Calculations on a Pd_C center in 4H-silicon carbide (space group P63mc) (polytype 4H, h site of the C sublattice, defect charge +2) with PBEsol (remark: from a small supercell, whose images affect the defect strongly) yield an on-site force constant of Pd (softest direction) of 16.8 eV/Å², an on-site force constant of Pd (intermediate direction) of 16.8 eV/Å² and an on-site force constant of Pd (stiffest direction) of 17.5 eV/Å².